amorphous In-Ga oxide (In:Ga = 3:1), O atom (bonded to 4 In; 3.54 Å from the defect) at interstitial H (charge -1; as a hydroxyl; nearest metals In at 2.6 Å, In at 2.6 Å, In at 2.9 Å, In at 3.2 Å and In at 3.5 Å) by r2SCAN meta-GGA (remark: not checked against measurements; a learned potential made the glass; metals trap two of the electrons, and in HSE06 such forms are almost never as stable as charge +1; without the cell's charged background, about 0.2 eV higher per unit of positive charge; with the core hole its sign may differ) => O 1s binding energy shift in the initial-state approximation, relative to the O mean in the pristine film 0.40 eV, O 1s BE shift (initial state only, same atom, defective minus pristine) 0.27 eV
amorphous mixed oxide of indium, gallium and zinc in the atomic proportions 2:1:1, O atom (neighbours Ga at 1.82 Å (which has 4 O), In at 2.25 Å (6 O), In at 2.31 Å (6 O), In at 2.39 Å (6 O); 2.19 Å from the defect) at an O vacancy (charge +2; the missing O was bonded to 2 In and 1 Ga; nearest metals In at 2.0 Å, In at 2.3 Å, Ga at 2.5 Å, In at 3.1 Å and In at 3.4 Å) by r2SCAN meta-GGA (remark: not checked against measurements; a learned potential made the glass; includes a lasting rearrangement of the glass; without the cell's charged background, about 0.2 eV higher per unit of positive charge; with the core hole its sign may differ) => O 1s binding energy shift in the initial-state approximation, relative to the O mean in the pristine film 0.74 eV, O 1s BE shift (initial state only, same atom, defective minus pristine) 0.59 eV
amorphous mixed oxide of indium, gallium and zinc in the atomic proportions 2:3:1, O atom (bonded to 1 In, 2 Ga and 1 Zn; 2.98 Å from the defect) at interstitial H (charge -1; as H on metal; nearest metals Ga at 1.6 Å, In at 2.0 Å, Zn at 3.0 Å, Ga at 3.1 Å and In at 3.5 Å) by r2SCAN meta-GGA (remark: not checked against measurements; a learned potential made the glass; usually not the lowest form at this charge; includes a lasting rearrangement of the glass; without the cell's charged background, about 0.2 eV higher per unit of positive charge; with the core hole its sign may differ) => O 1s binding energy shift in the initial-state approximation, relative to the O mean in the pristine film -0.57 eV, O 1s BE shift (initial state only, same atom, defective minus pristine) 0.06 eV
a-InGaO (In:Ga = 2:1), O atom (bonded to 2 In and 1 Ga; 2.84 Å from the defect) at interstitial H (charge -1; as a hydroxyl; nearest metals In at 2.5 Å, In at 2.7 Å, In at 2.7 Å, In at 2.7 Å and In at 2.8 Å) by r2SCAN meta-GGA (remark: not checked against measurements; a learned potential made the glass; metals trap two of the electrons, and in HSE06 such forms are almost never as stable as charge +1; includes a lasting rearrangement of the glass; without the cell's charged background, about 0.2 eV higher per unit of positive charge; with the core hole its sign may differ) => O 1s binding energy shift in the initial-state approximation, relative to the O mean in the pristine film -0.10 eV, O 1s BE shift (initial state only, same atom, defective minus pristine) -0.10 eV
a-GaZnO (Ga:Zn = 2:1), O atom (neighbours Ga at 1.85 Å (which has 4 O), Ga at 1.87 Å (4 O), Ga at 1.97 Å (5 O)) (the lower in initial-state shift of 2 such), no defects, quench #3 by r2SCAN meta-GGA (remark: not checked against measurements; a learned potential made the glass) => O 1s binding energy shift in the initial-state approximation, relative to the O mean in the pristine film 0.21 eV
a-GaZnO (Ga:Zn = 1:1), O atom (neighbours Ga at 1.85 Å (which has 4 O), Zn at 1.89 Å (4 O), Zn at 1.98 Å (4 O), Ga at 2.17 Å (5 O); 2.5 Å from the defect) at interstitial H (charge -1; as H on metal; nearest metals Ga at 1.6 Å, Zn at 2.2 Å, Ga at 2.5 Å, Zn at 2.9 Å and Zn at 3.0 Å) by r2SCAN meta-GGA (remark: not checked against measurements; a learned potential made the glass; usually not the lowest form at this charge; without the cell's charged background, about 0.2 eV higher per unit of positive charge; with the core hole its sign may differ) => O 1s binding energy shift in the initial-state approximation, relative to the O mean in the pristine film 0.50 eV, O 1s BE shift (initial state only, same atom, defective minus pristine) -0.63 eV
a-InGaZnO₄ (low density, 5.53 g/cc), O atom (bonded to 3 Ga; 2.50 Å from the defect) at an O vacancy with one H 4.3 Å away (charge +1; as H on metal; the missing O was bonded to 3 Ga and 1 Zn; the metals nearest to the vacant site are Ga at 2.1 Å, Zn at 2.2 Å, Ga at 2.4 Å, Ga at 2.5 Å and Ga at 3.1 Å) by r2SCAN meta-GGA (remark: not checked against measurements; a learned potential made the glass; the structure isn't a minimum in HSE06; without the cell's charged background, about 0.2 eV higher per unit of positive charge; with the core hole its sign may differ) => O 1s binding energy shift in the initial-state approximation, relative to the O mean in the pristine film 0.51 eV, O 1s BE shift (initial state only, same atom, defective minus pristine) 0.35 eV
amorphous In-Zn oxide (In:Zn = 5:1), O atom (bonded to 3 In; 3.81 Å from the defect) at an O vacancy with one H 4.1 Å away (charge +1; as H on metal; the missing O was bonded to 4 In; the metals nearest to the vacant site are In at 2.2 Å, In at 2.3 Å, In at 2.5 Å, In at 2.7 Å and Zn at 2.9 Å) by r2SCAN meta-GGA (remark: not checked against measurements; a learned potential made the glass; without the cell's charged background, about 0.2 eV higher per unit of positive charge; with the core hole its sign may differ) => O 1s binding energy shift in the initial-state approximation, relative to the O mean in the pristine film 0.05 eV, O 1s BE shift (initial state only, same atom, defective minus pristine) 0.06 eV
amorphous In-Ga-Zn oxide (In:Ga:Zn = 1:1:4), O atom (bonded to 1 Ga and 2 Zn; 3.68 Å from the defect) at an O vacancy with one H 2.9 Å away (charge -1; as H on metal; the missing O was bonded to 4 Zn; the metals nearest to the vacant site are Zn at 1.1 Å, Zn at 1.6 Å, Zn at 2.2 Å, Zn at 3.2 Å and Zn at 3.3 Å) by r2SCAN meta-GGA (remark: not checked against measurements; a learned potential made the glass; metals trap two of the electrons, and in HSE06 such forms are almost never as stable as charge +1; includes a lasting rearrangement of the glass; without the cell's charged background, about 0.2 eV higher per unit of positive charge; with the core hole its sign may differ) => O 1s binding energy shift in the initial-state approximation, relative to the O mean in the pristine film 0.39 eV, O 1s BE shift (initial state only, same atom, defective minus pristine) 0.12 eV
amorphous In-Ga-Zn oxide (In:Ga:Zn = 1:4:1), O atom (bonded to 3 Ga; 3.02 Å from the defect) at an O vacancy holding one H (charge -1; as H on metal; the missing O was bonded to 3 Ga; nearest metals Ga at 1.7 Å, Ga at 1.7 Å, Ga at 1.7 Å, Ga at 3.5 Å and Ga at 3.7 Å) by r2SCAN meta-GGA (remark: not checked against measurements; a learned potential made the glass; metals trap two of the electrons, and in HSE06 such forms are almost never as stable as charge +1; without the cell's charged background, about 0.2 eV higher per unit of positive charge; with the core hole its sign may differ) => O 1s binding energy shift in the initial-state approximation, relative to the O mean in the pristine film -0.52 eV, O 1s BE shift (initial state only, same atom, defective minus pristine) -0.02 eV